[DFT (PBEsol)] Fe2CoPd (P4/mmm), -4.5% biaxial strain in the (001) plane, other dimensions held: magnetic moment = 1.82 μ_B/atom
[rev-vdW-DF2] MnSnCl6 (R3), +1% biaxial strain in the (0001) plane: magnetic moment = 0.62 μ_B/atom
[PBE+U] orthorhombic CdGdCsTe3 (Cmcm, no. 63): magnetic moment = 0.00 μ_B/atom
[DFT-LDA] hexagonal NiCo4Ge (P-6m2, no. 187): magnetic moment = 0.82 μ_B/atom
[LAK] hexagonal Fe4C2AsCl (P-6m2, no. 187): magnetic moment = 0.96 μ_B/atom
[DFT (PBE)] Cr2MnP3 (P-3m1): magnetic moment = 0.21 μ_B/atom
[DFT (PBEsol)] tetragonal CuCoTi2 (P4/mmm, no. 123), +1% (100) biaxial strain: magnetic moment = 0.07 μ_B/atom
[r2SCAN meta-GGA] BaSr2Cr2O7 (I4/mmm): magnetic moment = 0.33 μ_B/atom
[DFT (PBEsol)] tetragonal RuHfSr2O6 (P4/mmm, no. 123): magnetic moment = 0.20 μ_B/atom
[r2SCAN+rVV10] FeTaSe4 (P-6m2), spins ferromagnetic: magnetic moment = 0.42 μ_B/atom
[vdW-DF] orthorhombic TaCrSe4 (Cmmm, no. 65): magnetic moment = 0.47 μ_B/atom
[HSE03] CdCoF4 (Cmmm), spins alternating (110) planes: magnetic moment = 0.00 μ_B/atom